Simulation summary

## PdPtAl2 in P21
DFT (r2SCAN) results
elastic constant (C44): 78.8 GPa
elastic constant (C55): 77.3 GPa
elastic constant (C66): 77.6 GPa
elastic constant (C15): 0.4 GPa
elastic constant (C25): 0.8 GPa
elastic constant (C35): 7.1 GPa

## BaTe₃O₇ in P2₁/c, monoclinic
DFT (r2SCAN) results
elastic constant (C44): 18.0 GPa
elastic constant (C55): 19.7 GPa
elastic constant (C66): 18.1 GPa
elastic constant (C15): -6.9 GPa
elastic constant (C25): -4.6 GPa
elastic constant (C35): 4.0 GPa

## Ba₅Ge₃F in I4/mcm, tetragonal
DFT (r2SCAN) results
elastic constant (C11): 54.7 GPa
elastic constant (C12): 18.2 GPa
elastic constant (C13): 19.8 GPa
elastic constant (C33): 45.2 GPa
elastic constant (C44): 21.4 GPa
elastic constant (C66): 13.3 GPa

## Sc₂HfTaN₄ in P2/m, monoclinic
DFT (r2SCAN) results
elastic constant (C11): 496 GPa
elastic constant (C12): 135 GPa
elastic constant (C13): 152 GPa
elastic constant (C22): 493 GPa
elastic constant (C23): 157 GPa
elastic constant (C33): 474 GPa

## Fe2P-type Pt2Ge in P-62m
DFT (r2SCAN) results
elastic constant (C11): 223 GPa
elastic constant (C12): 190 GPa
elastic constant (C13): 173 GPa
elastic constant (C33): 210 GPa
elastic constant (C44): 71.6 GPa

## La4AsTe3 in Cmmm
r²SCAN+rVV10 results
elastic constant (C11): 102 GPa
elastic constant (C12): 16.6 GPa
elastic constant (C13): 66.9 GPa
elastic constant (C22): 153 GPa
elastic constant (C23): 16.0 GPa
elastic constant (C33): 104 GPa

## Ti5O in C2/c
DFT (r2SCAN) results
elastic constant (C11): 267 GPa
elastic constant (C12): 86.8 GPa
elastic constant (C13): 85.7 GPa
elastic constant (C22): 209 GPa
elastic constant (C23): 118 GPa
elastic constant (C33): 248 GPa

## C8H10CdCl2N4 in Pc
r²SCAN+rVV10 results
elastic constant (C46): -2.2 GPa